Computed values

r2SCAN gives triclinic As2 Ba2 Cu1 O8 (P-1) an energy above the hull (EAH) of 33 meV per atom, a cohesive energy of 4.82 eV/atom and a density ρ of 5.14 g/cm3.